{"formula": "ordered Cd₀.₈Hg₀.₂S₀.₂Se₀.₈", "sg": "Imm2", "xc": "Stillinger-Weber (force field)", "atomic volume [Å^3/atom]": 27.2}
{"formula": "SnPtO₄ (tin platinum oxide)", "sg": "Cmmm", "xc": "DFT-PBEsol", "atomic volume [Å^3/atom]": 11.5}
{"formula": "intermetallic Sc₂HfIn₃", "sg": "P4/mmm", "xc": "PET-OMAD-S (machine-learned potential)", "atomic volume [Å^3/atom]": 21.3}
{"formula": "Na₄Zn₂TiSnS₂Se₆", "sg": "Cm", "xc": "DFT-HSE06", "atomic volume [Å^3/atom]": 25.0}
{"formula": "intermetallic Zr₂NbPd", "sg": "P4/mmm", "xc": "DFT-r2SCAN", "atomic volume [Å^3/atom]": 19.3}
{"formula": "ordered Cs₀.₅K₀.₅S", "sg": "Imm2", "xc": "MACE-MPA-0 (machine-learned potential)", "remark": "doubtful: it relaxed to a cell whose proportions differ from the given one's by over 8%", "atomic volume [Å^3/atom]": 39.4}
{"formula": "Sr₄AgPtPd₆Al₈", "sg": "I-42m", "xc": "DFT-PBEsol", "atomic volume [Å^3/atom]": 19.8}
{"formula": "titanium(II) chloride", "sg": "C2/m", "xc": "r2SCAN+D3(BJ)", "atomic volume [Å^3/atom]": 19.6}
{"formula": "ordered YAs₀.₂₅P₀.₅Sb₀.₂₅", "sg": "Cmmm", "xc": "DFT-PBEsol", "atomic volume [Å^3/atom]": 24.0}
{"formula": "SrSbO₃", "sg": "R3", "xc": "PBEsol+D3(BJ)", "atomic volume [Å^3/atom]": 15.2}
{"formula": "Ag₂HgGeS₂Se₂", "sg": "P1", "xc": "DFT-PBEsol", "atomic volume [Å^3/atom]": 24.0}
{"formula": "Sc2Zn2Al", "sg": "P4/mbm", "xc": "PET-OMAD-S (machine-learned potential)", "atomic volume [Å^3/atom]": 18.0}